{"formula": "Pr(HCO2)3", "sg": "R3m, #160", "xc": "r2SCAN meta-GGA", "phonon contribution to the Helmholtz free energy (T = 50 K) [meV atom⁻¹]": 153, "phonon contribution to the Helmholtz free energy (T = 100 K) [meV atom⁻¹]": 152, "phonon contribution to the Helmholtz free energy (T = 200 K) [meV atom⁻¹]": 144, "phonon contribution to the Helmholtz free energy (T = 298 K) [meV atom⁻¹]": 130, "phonon contribution to the Helmholtz free energy (T = 600 K) [meV atom⁻¹]": 61, "phonon contribution to the Helmholtz free energy (T = 1000 K) [meV atom⁻¹]": -73}
{"formula": "Al2CaP2", "sg": "P6_3/mmc, #194", "xc": "r2SCAN meta-GGA", "phonon contribution to the Helmholtz free energy (T = 50 K) [meV atom⁻¹]": 47, "phonon contribution to the Helmholtz free energy (T = 100 K) [meV atom⁻¹]": 46, "phonon contribution to the Helmholtz free energy (T = 200 K) [meV atom⁻¹]": 35, "phonon contribution to the Helmholtz free energy (T = 298 K) [meV atom⁻¹]": 14, "phonon contribution to the Helmholtz free energy (T = 600 K) [meV atom⁻¹]": -88, "phonon contribution to the Helmholtz free energy (T = 1000 K) [meV atom⁻¹]": -282}
{"formula": "(NH4)2SrFe(CN)6·2H2O", "sg": "C2/c, #15", "xc": "r2SCAN+rVV10", "phonon contribution to the Helmholtz free energy (T = 50 K) [meV atom⁻¹]": 187, "phonon contribution to the Helmholtz free energy (T = 100 K) [meV atom⁻¹]": 185, "phonon contribution to the Helmholtz free energy (T = 200 K) [meV atom⁻¹]": 177, "phonon contribution to the Helmholtz free energy (T = 298 K) [meV atom⁻¹]": 163, "phonon contribution to the Helmholtz free energy (T = 600 K) [meV atom⁻¹]": 95, "phonon contribution to the Helmholtz free energy (T = 1000 K) [meV atom⁻¹]": -36}
{"formula": "RhKF6", "sg": "R-3, #148", "xc": "r2SCAN meta-GGA", "phonon contribution to the Helmholtz free energy (T = 50 K) [meV atom⁻¹]": 50, "phonon contribution to the Helmholtz free energy (T = 100 K) [meV atom⁻¹]": 46, "phonon contribution to the Helmholtz free energy (T = 200 K) [meV atom⁻¹]": 29, "phonon contribution to the Helmholtz free energy (T = 298 K) [meV atom⁻¹]": 4, "phonon contribution to the Helmholtz free energy (T = 600 K) [meV atom⁻¹]": -113, "phonon contribution to the Helmholtz free energy (T = 1000 K) [meV atom⁻¹]": -326}
{"formula": "CaMnSiO4", "sg": "Pnma", "xc": "r2SCAN+U", "phonon contribution to the Helmholtz free energy (T = 50 K) [meV atom⁻¹]": 76, "phonon contribution to the Helmholtz free energy (T = 100 K) [meV atom⁻¹]": 74, "phonon contribution to the Helmholtz free energy (T = 200 K) [meV atom⁻¹]": 66, "phonon contribution to the Helmholtz free energy (T = 298 K) [meV atom⁻¹]": 51, "phonon contribution to the Helmholtz free energy (T = 600 K) [meV atom⁻¹]": -29, "phonon contribution to the Helmholtz free energy (T = 1000 K) [meV atom⁻¹]": -189}
{"formula": "AlCuCOCl4", "sg": "P-1, #2", "xc": "r2SCAN+rVV10", "phonon contribution to the Helmholtz free energy (T = 50 K) [meV atom⁻¹]": 53, "phonon contribution to the Helmholtz free energy (T = 100 K) [meV atom⁻¹]": 48, "phonon contribution to the Helmholtz free energy (T = 200 K) [meV atom⁻¹]": 28, "phonon contribution to the Helmholtz free energy (T = 298 K) [meV atom⁻¹]": -1, "phonon contribution to the Helmholtz free energy (T = 600 K) [meV atom⁻¹]": -131, "phonon contribution to the Helmholtz free energy (T = 1000 K) [meV atom⁻¹]": -358}
{"formula": "ZnTi2C", "sg": "P6_3/mmc, #194", "xc": "r2SCAN meta-GGA", "phonon contribution to the Helmholtz free energy (T = 50 K) [meV atom⁻¹]": 58, "phonon contribution to the Helmholtz free energy (T = 100 K) [meV atom⁻¹]": 55, "phonon contribution to the Helmholtz free energy (T = 200 K) [meV atom⁻¹]": 43, "phonon contribution to the Helmholtz free energy (T = 298 K) [meV atom⁻¹]": 23, "phonon contribution to the Helmholtz free energy (T = 600 K) [meV atom⁻¹]": -78, "phonon contribution to the Helmholtz free energy (T = 1000 K) [meV atom⁻¹]": -267}
{"formula": "CrB2", "sg": "P63/mmc", "xc": "r2SCAN meta-GGA", "phonon contribution to the Helmholtz free energy (T = 50 K) [meV atom⁻¹]": 102, "phonon contribution to the Helmholtz free energy (T = 100 K) [meV atom⁻¹]": 102, "phonon contribution to the Helmholtz free energy (T = 200 K) [meV atom⁻¹]": 99, "phonon contribution to the Helmholtz free energy (T = 298 K) [meV atom⁻¹]": 91, "phonon contribution to the Helmholtz free energy (T = 600 K) [meV atom⁻¹]": 39, "phonon contribution to the Helmholtz free energy (T = 1000 K) [meV atom⁻¹]": -80}
{"formula": "IrAgCl2F4", "sg": "C2/m, #12", "xc": "r2SCAN meta-GGA", "phonon contribution to the Helmholtz free energy (T = 50 K) [meV atom⁻¹]": 43, "phonon contribution to the Helmholtz free energy (T = 100 K) [meV atom⁻¹]": 38, "phonon contribution to the Helmholtz free energy (T = 200 K) [meV atom⁻¹]": 20, "phonon contribution to the Helmholtz free energy (T = 298 K) [meV atom⁻¹]": -8, "phonon contribution to the Helmholtz free energy (T = 600 K) [meV atom⁻¹]": -134, "phonon contribution to the Helmholtz free energy (T = 1000 K) [meV atom⁻¹]": -359}
{"formula": "Bi2Sr2O2Se3", "sg": "C2/m, #12", "xc": "r2SCAN meta-GGA", "phonon contribution to the Helmholtz free energy (T = 50 K) [meV atom⁻¹]": 30, "phonon contribution to the Helmholtz free energy (T = 100 K) [meV atom⁻¹]": 24, "phonon contribution to the Helmholtz free energy (T = 200 K) [meV atom⁻¹]": 0.0, "phonon contribution to the Helmholtz free energy (T = 298 K) [meV atom⁻¹]": -34, "phonon contribution to the Helmholtz free energy (T = 600 K) [meV atom⁻¹]": -182, "phonon contribution to the Helmholtz free energy (T = 1000 K) [meV atom⁻¹]": -437}
{"formula": "Y7LaO12", "sg": "I2_12_12_1, #24", "xc": "r2SCAN meta-GGA", "phonon contribution to the Helmholtz free energy (T = 50 K) [meV atom⁻¹]": 58, "phonon contribution to the Helmholtz free energy (T = 100 K) [meV atom⁻¹]": 56, "phonon contribution to the Helmholtz free energy (T = 200 K) [meV atom⁻¹]": 47, "phonon contribution to the Helmholtz free energy (T = 298 K) [meV atom⁻¹]": 30, "phonon contribution to the Helmholtz free energy (T = 600 K) [meV atom⁻¹]": -61, "phonon contribution to the Helmholtz free energy (T = 1000 K) [meV atom⁻¹]": -238}
{"formula": "MgMnMo2N4", "sg": "P2/c", "xc": "r2SCAN meta-GGA", "phonon contribution to the Helmholtz free energy (T = 50 K) [meV atom⁻¹]": 77, "phonon contribution to the Helmholtz free energy (T = 100 K) [meV atom⁻¹]": 77, "phonon contribution to the Helmholtz free energy (T = 200 K) [meV atom⁻¹]": 71, "phonon contribution to the Helmholtz free energy (T = 298 K) [meV atom⁻¹]": 59, "phonon contribution to the Helmholtz free energy (T = 600 K) [meV atom⁻¹]": -11, "phonon contribution to the Helmholtz free energy (T = 1000 K) [meV atom⁻¹]": -158}